DFT results

zinc-blende BP (F-43m), at 2 GPa
functional: PBE
directionally averaged hole effective mass (harmonic mean): 0.282 m₀

BN (P-6m2), -1.5% biaxial strain in the (0001) plane
functional: non-SCC DFTB+LJ (tight binding)
remark: doubtful
directionally averaged hole effective mass (harmonic mean): 0.910 m₀

rhombohedral CNNaO (R3m, rhombohedral)
functional: GLLB-SC
directionally averaged hole effective mass (harmonic mean): 2.275 m₀

antifluorite Rb₂Se (Fm3̄m, cubic), at 0.5 GPa
functional: r2SCAN
remark: doubtful
directionally averaged hole effective mass (harmonic mean): 2.553 m₀

delafossite AgInO2 (R-3m), +1% biaxial strain in the (0001) plane
functional: PBEsol
remark: doubtful: the gap is so narrow that the bands may be inverted
directionally averaged hole effective mass (harmonic mean): 1.250 m₀

trigonal Li₂N₂Zr (P3̄m1, trigonal), -1.6% biaxial strain in the (0001) plane
functional: r2SCAN
directionally averaged hole effective mass (harmonic mean): 0.529 m₀
E(ε) − E(0): 7.786 meV per atom
⟨σ_∥⟩ (tension positive): -7.335 GPa

cubic AsB (F4̄3m, cubic), +2.4% biaxial strain in the (111) plane
functional: PBE+D2
directionally averaged hole effective mass (harmonic mean): 0.250 m₀
E(ε) − E(0): 16.60 meV per atom
⟨σ_∥⟩ (tension positive): 7.870 GPa

AlN
functional: r2SCAN
directionally averaged hole effective mass (harmonic mean): 0.684 m₀

cristobalite-type AsBO₄
functional: PBEsol
remark: doubtful
directionally averaged hole effective mass (harmonic mean): 2.186 m₀